Calculated properties

Pnma Ca3SiO(100) on Pm-3m Ca3SnO(110) by r2SCAN+rVV10 => work of interfacial separation 2.10 J m⁻², shortest nearest-neighbour distance across the interface 2.38 Å, interfacial dipole energy -0.21 eV
hexagonal Tm(0001) with an α-W(110) overlayer by r2SCAN+rVV10 => work of interfacial separation 3.79 J m⁻², shortest nearest-neighbour distance across the interface 2.84 Å, CPD 1.63 eV
Bi(0001)–C54-structured TiSi2(001) interface by r2SCAN+rVV10 => work of separation (WoS) 1.05 J m⁻², contact angle (CA) 0 deg, separation between the metal and substrate slabs 2.45 Å
In(101)–BeAl2O4(101) interface by r2SCAN+rVV10 (remark: this method failed a lab check: a work of adhesion's change between two substrates) => work of separation (WoS) 0.70 J m⁻², adhesion energy W_ad (capped at twice the metal's surface energy) 0.70 J m⁻², contact angle (CA) 70 deg
F-43m YPtSb(110) on F-43m ZnS(110) by r2SCAN+rVV10 => work of interfacial separation 0.84 J m⁻², shortest nearest-neighbour distance across the interface 2.56 Å, interfacial dipole energy -0.90 eV
cubic In2O3(110) with an orthorhombic GdAlO3(100) overlayer by r2SCAN+rVV10 => work of interfacial separation 1.80 J m⁻², shortest nearest-neighbour distance across the interface 2.13 Å, interfacial dipole energy -0.52 eV
cubic Ca3BiN(110) with a cubic SrTl(110) overlayer by r2SCAN+rVV10 (remark: this method failed a lab check: work of separation) => work of interfacial separation 0.92 J m⁻²
tetragonal CuAlSe2(110) with a tetragonal SnO(001) overlayer by r2SCAN+rVV10 => work of interfacial separation 0.43 J m⁻², shortest nearest-neighbour distance across the interface 2.57 Å, interfacial dipole energy -1.00 eV